According to DFT-r2SCAN, the PtSTe (11-20) surface (space group #156) (film 5.8 angstroms in thickness) has a work function of 5.33 eV. According to DFT (LDA), the NiSi<sub>2</sub> (110) surface (space group #225) (film 9.6 angstroms in thickness) has a work function of 4.92 eV. Experimentally, NiSi2 (Fm-3m) has a work function of 5.03 eV.